Calculated properties

Task: estimate the DFT (r2SCAN) result for BaMn2Al9 [P6/mmm].
Answer: cell volume per atom 19 Å3/atom